{"compound": "Cr4NiLiS8", "space_group": "F-43m, no. 216", "system": "transition: Curie", "method": "r2SCAN linear response", "Curie-Weiss temperature by linear response [K]": -112, "magnon bandwidth by linear response [meV]": 212, "spin-wave stiffness by linear response [meV Å²]": 440}
{"compound": "MoSCl3", "space_group": "C2/c, no. 15", "method": "r2SCAN+D4", "magnetic moment [μB per atom]": 0.0}